Computed values

Within transition-state theory on HSE06-D3(BJ)//r2SCAN+rVV10, the reaction O-AlH2(NEtMe2)* + NH3 → O-AlH(NH2)(NEtMe2)* + H2 (co-reactant's ligand exchange; following O-H* + AlH3(NEtMe2) → O-AlH2(NEtMe2)* + H2; the grafted Al is bonded to one O of the surface) on α-cristobalite SiO2(101) with a single-silanol surface concentration of 4.9 × 10¹⁴ cm⁻² (periodic cell with a 1.63 nm² cross section) (remark: r2SCAN+rVV10 missed its lab check on barriers; a lower path may exist) is found to have a log10 of the number of barrier crossings per second per free site from the gas at 1 Torr and 100 °C of 1.5, a log10 of the number of barrier crossings per second per free site from the gas at 1 Torr and 200 °C of 1.5, a log10 of the number of barrier crossings per second per free site from the gas at 1 Torr and 300 °C of 1.6, a log10 of the number of barrier crossings per second per free site from the gas at 1 Torr and 400 °C of 1.7, a log10 of the rate constant (s⁻¹) for reaction from the adsorbed state at 100 °C of 3.6 and a log10 of the rate constant (s⁻¹) for reaction from the adsorbed state at 200 °C of 5.3.